crystal & symmetry & case & theory & remark & result \\
\hline
HfCrSi & No. 62 & - & r²SCAN & - & ΔE_hull 11 meV per atom \\
MoNiPt & No. 44 & - & r²SCAN & - & electric field gradient Vzz at Pt -5.83 ×10²¹ V/m²; Pt-site field-gradient asymmetry parameter 0.33 \\
ordered MnSe1.5S0.5 & No. 164 & - & r²SCAN with spin–orbit coupling & - & Se orbital magnetic moment (spin quantization axis along c) 0.015 μB; m_orb(Se) for M ∥ a 0.015 μB \\
Bi3Te2S & No. 164 & - & r²SCAN with spin–orbit coupling & The undoped crystal's own electrons and holes change the coefficient by 10 μV/K or more up to 10¹⁹ per cm³ at 300 K, up to 10²⁰ at 600 K and up to 10²⁰ at 900 K, and the second set's often at heavier doping and lower temperature too. Those values hang on the gap, and on giving electrons and holes the same relaxation time. r2SCAN usually makes a gap too narrow. HSE06 gives these bands a gap of 0.04 eV & thermoelectric power of the undoped crystal parallel to the a axis at 900 K 8 uV/K; undoped c-axis Seebeck coefficient at 300 K -29 uV/K; undoped c-axis Seebeck coefficient at 600 K -149 uV/K; undoped c-axis Seebeck coefficient at 900 K -165 uV/K \\
vanadium(III) oxyfluoride & No. 14 & - & r²SCAN with spin–orbit coupling & - & orbital magnetic moment of vanadium with spins along [−0.07 0 1] -0.028 μB \\
Ca6HfO8 & Fm-3m & Ca on Hf's site, in the growth that favours it most & r²SCAN with HSE06 band edges & further charges may be stable & defect formation enthalpy with the Fermi energy at midgap 0.81 eV \\
Sr2Ag3AuSb4 & No. 115 & - & r²SCAN+rVV10 & - & size of the Au NMR quadrupolar coupling CQ 69.8 MHz; position of the highest-frequency peak in the gold NQR spectrum 34.9 MHz \\
Co2Si/Si(111) Schottky junction, with interfacial Y & - & - & r²SCAN & - & γ_int 0.10 J/m^2 \\
LaAuSb2 & No. 129 & - & rev-vdW-DF2 & - & elastic stiffness constant C11 112 GPa; elastic stiffness constant C12 49.8 GPa; elastic stiffness constant C13 55.2 GPa; elastic stiffness constant C33 86.0 GPa; elastic stiffness constant C66 43.1 GPa \\
PtSi3P2 & No. 1 & - & r²SCAN with spin–orbit coupling & The undoped crystal's own electrons and holes change the coefficient by 10 μV/K or more up to 10¹⁹ per cm³ at 900 K, and the second set's often at heavier doping and lower temperature too. Those values hang on the gap, and on giving electrons and holes the same relaxation time. r2SCAN usually makes a gap too narrow. HSE06 gives these bands a gap of 1.00 eV & intrinsic Seebeck coefficient at 300 K with DOS scattering -586 uV/K \\
Y2ScAl & No. 99 & - & r²SCAN & - & ⟨q_Bader⟩(Y) 0.63 e; ⟨q_Bader⟩(Sc) 0.74 e; ⟨q_Bader⟩(Al) -1.75 e \\
film of Pt(111) on SiO2(101) [I-42d] & - & - & r²SCAN+rVV10 & this method failed a lab check: work of separation & interface separation energy 0.76 J/m^2 \\
Rb2P3 & No. 69 & electrons in the conduction band & HSE06 with spin–orbit coupling & - & maximum S²σ/τ at 300 K for abs(S) ≥ 100 μV/K 6.3 ×10¹⁰ W/(m K² s) \\
ScRu4ZnGa2 & P4/mmm & - & r²SCAN with spin–orbit coupling & - & magnetic anisotropy constant K 0.012 MJ/m³; magneto-crystalline anisotropy energy E_MCA 0.0021 meV per magnetic atom \\
FrMnAs & P4/nmm & - & r²SCAN with spin–orbit coupling & - & Mn orbital magnetic moment (spin quantization axis along c) 0.016 μB; m_orb(Mn) for M ∥ a 0.010 μB \\
a-Al0.9Sm0.1O1.5/GaN gate stack & - & - & r²SCAN & a learned potential made the glass & gate dielectric density 3.564 g/cm³; electronic contribution to the insulator's dielectric constant 2.838 \\
AgAu2 & Immm & - & r²SCAN & - & minimum unscreened ħω_p over polarizations 7.92 eV; lowest bulk plasmon energy 21.43 eV; energy width ΔE of the hyperbolic window 0.00 eV \\
Cs2Al2O(AsO4)2 & No. 2 & temp. 300 K & r²SCAN & - & median mean free path of heat-carrying phonons 3.6 nm \\
Zr2NiAs2 & No. 194 & hole-type charge carriers & r²SCAN with spin–orbit coupling & The undoped crystal's own electrons and holes change the coefficient by 10 μV/K or more up to 10²¹ per cm³ at 300 K, up to 10²¹ at 600 K and up to 10²¹ at 900 K, and the second set's often at heavier doping and lower temperature too. Those values, of which some even have their sign reversed, hang on the overlap, and on giving electrons and holes the same relaxation time. r2SCAN can close a real gap. HSE06 gives these bands no gap & Seebeck coefficient at 900 K and a carrier concentration of 1e+21 cm⁻³ -8 uV/K \\
Li4TaNb3O12 & No. 146 & niobium-on-tantalum antisite defect, at the allowed chemical potentials that minimize its formation energy & r²SCAN with HSE06 band edges & further charges may be stable & defect formation energy of the +4 charge state for EF at the valence band edge -3.76 eV; defect formation energy of the +3 charge state for EF at the valence band edge -3.00 eV; defect formation energy of the +2 charge state for EF at the valence band edge -1.92 eV; defect formation energy of the 0 charge state for EF at the valence band edge -0.03 eV \\
CsCl-type ErAu & - & - & r²SCANh & - & enthalpy of formation -0.95 eV atom⁻¹ \\
VSbO5 & No. 15 & temp. 300 K & r²SCAN & - & a-axis phonon thermal conductivity κph 4.8 W/m·K; b-axis lattice thermal conductivity 3.8 W/m·K; lattice part of the thermal conductivity along c 6.3 W/m·K \\
Ti2Ni2IrPtGa2 & Pm & - & r²SCAN & - & net magnetic moment μ 0.01 μB/atom \\
Lu2Zr2O7 & No. 12 & hole-type charge carriers & HSE06 with spin–orbit coupling & - & Seebeck coefficient at 900 K and a carrier concentration of 1e+18 cm⁻³ 853 uV/K; Seebeck coefficient at 900 K and a carrier concentration of 1e+19 cm⁻³ 655 uV/K; Seebeck coefficient at 900 K and a carrier concentration of 1e+20 cm⁻³ 457 uV/K; Seebeck coefficient at 900 K and a carrier concentration of 1e+21 cm⁻³ 262 uV/K \\